Computed values

monoclinic WPSe₅ (C2/c, monoclinic) | PBEsol | formation energy: -0.04 eV/atom
tetragonal Mn₂FePtPd₂ (P4mm, tetragonal), +3% axial strain in the [110] direction | PBEsol (remark: not the ground state) | density of states within about 0.2 eV of the Fermi level: 0.612 states/eV per atom | spin polarisation near the Fermi level: -50.98 % | largest spin moment on one atom: 3.823 μB | energy relative to the unstrained cell: 5.541 meV/atom | uniaxial stress, positive in tension: 4.301 GPa
rhombohedral Mg₃CdZn₃O₇ (R3m, rhombohedral), biaxial ε_∥ = -1.2%, (0001) plane | r²SCAN | hole mass (harmonic mean over directions): 0.805 m_e | energy relative to the unstrained cell: 2.825 meV/atom | mean in-plane stress, positive in tension: -2.945 GPa
triclinic Na₂ZnBr₂I₂ (P1, triclinic) | HSE06 | computed smallest direct gap: 4.465 eV | shear modulus (Hill average): 2.55 GPa | Young's modulus (Hill average): 6.78 GPa | Poisson's ratio (Hill average): 0.327 | longitudinal speed of sound in a polycrystal: 1.775 km/s | transverse speed of sound in a polycrystal: 0.899 km/s
monoclinic Ag₄AlGa₃Te₈ (C2, monoclinic) | HSE06 | electron effective mass: 0.11 m_e
cubic RhPt₃ (Pm3̄m, cubic), biaxial ε_∥ = +1.2%, (001) plane | vdW-DF-cx | density of states within about 0.2 eV of the Fermi level: 1.814 states/eV per atom | mean Fermi velocity: 3.420 10⁵ m/s | energy relative to the unstrained cell: 3.888 meV/atom | mean in-plane stress, positive in tension: 3.480 GPa
tetragonal In₂Ga₂NSb₃ (P4mm, tetragonal) | PBEsol | density: 6.677 g/cm³ | mean distance to the nearest neighbour: 2.529 Å | lattice constant a: 3.876 Å | lattice constant c: 12.39 Å | mean distance from the N site to its 6 nearest neighbours: 2.484 Å
monoclinic Pt₅PdS₁₂ (C2/m, monoclinic), +1.6% axial strain in the [100] direction | r2SCAN+D3(BJ) | energy relative to the unstrained cell: 2.342 meV/atom | uniaxial stress, positive in tension: 2.495 GPa
monoclinic Ca₂Si₃O₈ (C2/m, monoclinic), biaxial ε_∥ = -1%, (001) plane | HSE06 | onset of strong absorption (10 per μm): 8.127 eV | reflectance at 589 nm: 6.682 % | refractive index at 589 nm: 1.697 | extinction coefficient at 589 nm: 0.000 | refractive index at 193 nm: 1.857 | extinction coefficient at 193 nm: 0.000
monoclinic Si₃CSe₈ (C2, monoclinic) | PBEsol+D3(BJ) (remark: doubtful: it includes the strain energy of another functional's geometry) | formation energy: 0.05 eV/atom
Ti2PtAl3 (P63/mmc) | MS-B86bl | density of states within about 0.4 eV of the Fermi level: 0.619 states/eV per atom | spin polarisation near the Fermi level: -13.99 % | largest spin moment on one atom: 0.794 μB
monoclinic HfTi₃Se₈ (C2/m, monoclinic), pressure: 2 GPa | r²SCAN | lattice constant a: 11.41 Å | lattice constant b: 7.198 Å | lattice constant c: 6.436 Å | density: 5.994 g/cm³ | mean distance to the nearest neighbour: 2.513 Å | shortest distance from Se to its first shell of neighbours: 2.502 Å
orthorhombic magnesium tetraboride (MgB₄) (Pnma, orthorhombic), biaxial ε_∥ = +1.2%, (001) plane | HSE06 | computed band gap: 0.63 eV
rhombohedral WPd₂Au (R3̄m, rhombohedral) | HSE06 | density of states within about 0.2 eV of the Fermi level: 0.640 states/eV per atom | mean Fermi velocity: 5.740 10⁵ m/s | elastic constant C11: 245.6 GPa | elastic constant C12: 263.5 GPa | elastic constant C13: 116.0 GPa | elastic constant C33: 304.9 GPa
Cd4ZnSe5 (I-4), -3.6% biaxial strain in the (001) plane | SCAN0 | computed band gap: 2.37 eV
trigonal Hf₃Ta₂TiN₆ (P3m1, trigonal) | MACE-MPA-0 (machine-learned potential) | volume: 11.0 Å³/atom
BaSrAgSb (F-43m) | PBEsol | bulk modulus: 35 GPa
tetragonal SrPb₂SnTe₄ (P4/mmm, tetragonal) | r²SCAN | computed smallest direct gap: 1.057 eV
cubic MgScIr₄ (F4̄3m, cubic), +1% [111] uniaxial strain, lateral dimensions fixed | OFR2 | density of states within about 0.2 eV of the Fermi level: 0.879 states/eV per atom
monoclinic C₁₄H₈Se₂ (P2₁/c, monoclinic) | HSE12 | computed smallest direct gap: 3.373 eV | hole mass (harmonic mean over directions): 2.982 m_e
tetragonal Zr₄GaSi (I422, tetragonal), pressure: 3 GPa | HSE06 | volume: 19.4 Å³/atom
cubic Sc₃GeN (Pm3̄m, cubic), pressure: 12 GPa | MS-B86bl | density of states within about 0.2 eV of the Fermi level: 0.522 states/eV per atom
orthorhombic calcium metaborate (CaB₂O₄) (Cccm, orthorhombic) | r²SCAN | lattice constant a: 4.055 Å | lattice constant b: 8.149 Å | lattice constant c: 8.185 Å | density: 3.087 g/cm³ | mean distance to the nearest neighbour: 1.614 Å [expt.: CaB2O4 (calciborite, Pccn): density 2.89 g/cm³ (calculated from X-ray cell)]
monoclinic Hf₂VWC₄ (C2/m, monoclinic) | PBEsol | density of states within about 0.2 eV of the Fermi level: 0.359 states/eV per atom